Calculated properties

AlCoCu [P3m1, no. 156], neutral copper vacancy, 27-atom supercell, referenced to the pure elements by SevenNet-0 (machine-learned potential) => energy of formation 1.1 eV
Al3FeNi4 [Cmmm, no. 65] by HISS (remark: not the ground state) => calculated electronic band gap 0.0 eV
GaO6Sc3 [R-3, no. 148], zinc substitutional on gallium (site 1 of 2), 1 of 4 replaced by DFT (r2SCAN) => lattice parameter along the a axis 8.787 angstrom, c lattice constant 10.24 angstrom, average distance from the impurity site to the 6 nearest atoms 2.018 angstrom, lattice volume change on a per-atom basis 0.400 %
ordered Zr0.5Ti0.5O2 [P-42_1m, no. 113], (100)-oriented surface, 11.8-Å-thick slab by DFT (PBEsol) => surface energy 1.0 J/m²
YZr3 [P6_3/mmc, no. 194], (0001)-oriented surface, 5.2-Å-thick slab by DFT (PBEsol) => surface energy 1.3 J/m²
AlMg2Zn2 [P4/mbm, no. 127], (100)-oriented surface, 9.9-Å-thick slab by DFT (PBEsol) => calculated electronic band gap 0.0 eV
BaGe6 [P2_1/m, no. 11], neutral germanium vacancy (site 2 of 3), supercell size: 28 atoms, chemical potential limit: Ba-rich by rev-vdW-DF2 (remark: doubtful: it includes the strain energy of another functional's geometry) => energy of formation -0.1 eV
AsP2Sb3 [Cm, no. 8] by HSE06+D3(BJ) (remark: doubtful: it includes the strain energy of another functional's geometry) => E_form 0.1 eV/atom
Co9HfZr2 [R-3m, no. 166] by DFT (r2SCAN) => mean atomic volume 13 Å3/atom
AcHO2 [P21], (100) surface, 17.0 Å film by MS2 => E_vac − E_CBM 1.2 eV
Zr6FeSn2 [P-62m], neutral Zr interstitial, 27-atom cell by hybrid DFT (HSE06) => average DOS within approximately ±0.4 eV of the Fermi level 0.669 states/eV per atom
FeGe2Y [R-3m, no. 166], (11-20)-oriented surface, 8.0-Å-thick slab by DFT (r2SCAN) (remark: not the ground state; doubtful) => E_vac − EF 3.9 eV
Ti3W [Cmcm], (001) surface, 8.8 Å film by DFT (PBEsol) => surface energy 2.2 J/m²
TaAgPt3 [Cm] by SevenNet-0 (machine-learned potential) => mean atomic volume 16 Å3/atom
O8Pb2Ti3 [C2/m, no. 12], (110)-oriented surface, 10.6-Å-thick slab by DFT (PBEsol) => surface energy 0.6 J/m²
Mg3Pt7, (100) film, about 14 Å thick ({110} on the underlying cubic axes) by DFT (PBEsol) => average DOS within approximately ±0.2 eV of the Fermi level 0.664 states/eV per atom
Al4CoCu3 [P4/mmm, no. 123], (110)-oriented surface, 8.2-Å-thick slab by hybrid DFT (HSE06) => magnetic moment 0.1 μ_B/atom
Cu2MgZn4 [R-3m, no. 166], (10-11)-oriented surface, 10.8-Å-thick slab by DFT (r2SCAN) (remark: doubtful: the cells may differ in a second way, such as a distortion that only some of them made, so their differences needn't come from the stated change) => surface energy 1.0 J/m²
V7Mo2 [C2/m] by r2SCAN+D3(BJ)-ATM => average DOS within approximately ±0.2 eV of the Fermi level 1.305 states/eV per atom
TiVMo2O10 [P4], Ta substituting for Mo, 1 in 4 by DFT (r2SCAN) => net μ_spin per cell 1 μB, largest on-site spin moment 0.472 μB
CPRu2Y [Cmcm, no. 63], (100)-oriented surface, 5.6-Å-thick slab by hybrid DFT (HSE06) => E_vac − EF 4.0 eV
Al2CoRh [Fm-3m, no. 225], neutral rhodium on the aluminum site, 32-atom supercell, referenced to the pure elements by MACE-MPA-0 (machine-learned potential) => energy of formation 2.4 eV
PtSe4Te [P-1, no. 2], nanosheet, layer count 1 by HSEsol => E_vac − E_CBM 4.5 eV
Ga5In3S4Se4 [Pm, no. 6] by r2SCAN+D3(BJ) => hole conductivity effective mass (directional harmonic mean) 0.372 m_0